Computed values

An ordered monolayer of the carboxylic acid C9H18O2 (R-COOH → RCOO* + ½ H2, R = octyl) on clean RuAl(110) surface (3.19 molecules per nm², 2 per cell) was studied in optB88-vdW on rev-vdW-DF2 geometries (remark: not checked against measurements; r2SCAN+rVV10's magnetism here may be an artefact), where its SAM formation energy per molecule vs the unfunctionalized surface and gas-phase precursor (negative if exothermic) equals -2.19 eV.
Within r2SCAN+rVV10//rev-vdW-DF2, dissociation of adsorbed SiH3CH3 into SiH2CH3* and H* on Ni-terminated δ-Ni2Si(100) (lattice parameters b < a < c) bearing 13.4 Si atoms per nm² (1.05 nm² cell) (remark: not checked against measurements; the surface itself rearranges) is found to have a reaction energy for separately adsorbed reactants and products of -1.84 eV.
Within r2SCAN meta-GGA, diffusion of interstitial vanadium in Ta4N3 (tantalum nitride) (No. 139) (vacancy-ordered rock-salt structure) is found to have a Bader charge on V in the most stable configuration of 0.45 e, a μ(V) in the lowest-energy state of 0 μ_B, a defect relaxation volume in the ground state of 14.3 Å^3, a nearest vanadium-nitrogen separation in the lowest-energy state of 2.18 Å and a nearest vanadium-tantalum separation in the lowest-energy state of 2.27 Å.
Within PBE0-D3(BJ)//ωB97X-D3(BJ), the protolytic ligand substitution of ReF6(g) with CH3CH(CH3)OH(g) that produces Re(CH3CH(CH3)O)F5(g) and releases HF(g) (remark: the same calculation in ωB97M-V missed its lab check on activation energies; strong spin-orbit coupling is left out) is found to have a ΔH‡(298 K) relative to separated reactants on the doublet surface of 28.0 kJ/mol.
Ta(CH3)3Cl2* + H* → Ta(CH3)3Cl* + HCl* on Al-terminated Al3Ta(110) with a H precoverage of 17.2 per nm² (1.4 nm² cell) was studied in RPBE//rev-vdW-DF2 (remark: the surface itself rearranges; the layer rearranges into a higher form than its reference, and a lower one may exist; the barrier may be too high, as the path starts above the reactants' lowest state; the search may have missed a lower arrangement of the layer; may include a further rebuilding of the surface; the path's real top is probably higher; a lower path may have been missed; only an estimate, as no saddle converged), where its transition-state energy relative to the separately adsorbed reactants equals 3.31 eV.
An O atom (bonded to 1 In and 2 Ga; 2.90 Å from the defect) at interstitial H (charge -1; as H on metal; nearest metals In at 1.8 Å, In at 1.9 Å, Ga at 2.6 Å, Ga at 3.0 Å and Ga at 3.1 Å) in amorphous ternary oxide containing indium and gallium in a mole ratio of 1 to 2 was studied in r2SCAN meta-GGA (remark: not checked against measurements; a learned potential made the glass; usually not the lowest form at this charge; includes a lasting rearrangement of the glass; without the cell's charged background, about 0.2 eV higher per unit of positive charge; with the core hole its sign may differ), where its ΔEB(O 1s, initial state) with respect to the pristine-film O average equals 0.06 eV and its ΔEB(O 1s, initial state) with respect to the same site in the defect-free cell equals -0.07 eV.
O substituting for N complexed with Mn substituting for Ga in GaN (gallium nitride) (charge +1, spin 2, about Cs symmetry, nucleus: N with 1 Mn at 1.93 Å and 3 Ga at 1.97 to 1.98 Å, 1.93 Å from the atom with the most spin) was studied in HSE06 hybrid DFT, where its nitrogen-14 hyperfine interaction tensor eigenvalue closest to zero equals -1.56 MHz, its ¹⁴N principal hyperfine coupling constant (middle by magnitude) equals -1.69 MHz, its largest-magnitude principal component of the nitrogen-14 hyperfine interaction equals -6.73 MHz and its core-polarization correction to the ¹⁴N Fermi-contact hyperfine coupling equals 1.35 MHz.
Within r2SCAN meta-GGA, a missing N atom complexed with B substituting for Al in AlN (aluminum nitride) (charge +2, Cs symmetry, local vibrational mode: the 2nd highest of 2) is found to have a KE(defect B)/KE(mode) of 0.57, a highest single-atom kinetic energy fraction of the mode among 3 N neighbors at 1.53 Å from the defect B atom of 0.12, a fractional contribution to the mode's kinetic energy from the 2nd largest contributor of 3 nitrogen atoms 1.53 Å from the defect's boron of 0.08, a fraction of the mode's kinetic energy on an N atom 1.53 Å from the defect's B (3rd largest fraction among 3 such atoms) of 0.04 and a polar angle θ of the displacement relative to c (defect B) of 22 deg.
Within DD-PBE0 on HSE06 geometries, interstitial H complexed with C substituting for N in cubic BN (charge -1, spin 1/2, about Cs symmetry) (remark: this charge is never the stable one) is found to have a summed spin population Σρ(B) of 0.68 electrons, a summed spin population Σρ(C) of 0.01 electrons, a summed spin population Σρ(H) of 0.07 electrons and a summed spin population Σρ(N) of 0.23 electrons.
Within r2SCAN ΔSCF on HSE06+D3(BJ) geometries, an O atom (bonded to 3 Hf at 2.02 to 2.07 Å; 5.0 Å from the defect's centre; 4.8 Å into the amorphous HfO2 from the other interface) at an O vacancy (charge 0; 4.2 Å into the amorphous HfO2 from the interface) in a stack of amorphous HfO2/monolayer WS2 stack (remark: atoms' shifts narrowly missed their lab check; one small model of the interface) is found to have an O 1s core-electron binding energy shift (ΔCEBE), zeroed at the interior average of the amorphous HfO2 film without the defect of 0.29 eV.
The removal of one surface atom as Ge(g) on Ge(100)-(2×1), with one H on each dimer atom, after adsorbing 18.8 O per nm² (1.28 nm² cell) was studied in RPBE//r2SCAN+rVV10 (remark: not checked against measurements; a rebuilt layer, which a real surface needn't reach; an upper bound), where its ΔE_removal at the most favorable site found, with any ligands drawn from the surface equals 4.89 eV.
Within ωB97X-D3(BJ), the gas-phase silylation RuOF4 + SiHCl3 → RuO(SiCl3)F3 + HF (remark: a species has a lower, rearranged form) is found to have a Ru-Si distance (new bond, first product) of 2.41 Å, a Mayer bond order (MBO) of the newly formed Ru–Si bond in the first product of 0.81 and a Hirshfeld charge q(Ru) in the first product of 0.75 e.
A missing O atom complexed with Y substituting for Al in alpha-Al2O3 (No. 167) (net spin 1 μB at charge +1 and 0 μB at charge 0) was studied in r2SCAN meta-GGA (remark: such barriers missed their lab check, and real ones can be far lower), where its classical electron capture barrier at charge +1 from the configuration coordinate diagram equals 0.97 eV, its Marcus barrier height for electron trapping at the defect with charge +1 equals 0.82 eV, its classical barrier to hole trapping by the defect in charge state 0, from configuration-coordinate curves equals 0.89 eV and its hole capture barrier from Marcus theory (initial charge state 0) equals 0.86 eV.
Within r2SCAN meta-GGA, a Si dangling bond (backed by three Si) near the interface of HfO2 on Si(001) (0.6 Å into the Si from interface 1, the upper (001) face of Si against HfO2, total charge -1, reaction: Si-H + H in a bond of the channel → bare Si + H2) (remark: one path at one site in one model; the same calculation in HSE06 missed its lab check) is found to have a forward reaction barrier of 0.79 eV.
Within LAK on r2SCAN geometries, an H atom (neighbours In at 1.80 Å (which has 5 O); nearest O at 2.49 and 2.54 Å) at interstitial H (charge -1; as H on metal; nearest metals In at 1.8 Å, Ga at 2.4 Å, Ga at 2.9 Å, In at 2.9 Å and Zn at 3.0 Å) in amorphous In-Ga-Zn oxide (In:Ga:Zn = 3:2:1) (remark: such values missed their lab check, which had only other elements; a learned potential made the glass; usually not the lowest form at this charge) is found to have a C_Q(²H) of 0.046 MHz and an asymmetry ηQ of the quadrupole coupling tensor of 0.27.
Within r2SCAN on HSE06 geometries, Sn substituting for Si complexed with Hf substituting for Si in α-quartz SiO2 (No. 154) (charge +1, spin 1/2, about C1 symmetry, nucleus: Si with 4 O at 1.59 to 1.63 Å, 3.71 Å from the atom with the most spin, mean of 2 alike) (remark: the isotropic part lacks core polarization) is found to have an isotropic hyperfine interaction with the ²⁹Si nucleus of 2.55 MHz and a b(²⁹Si) (A∥ = a + 2b) of -0.39 MHz.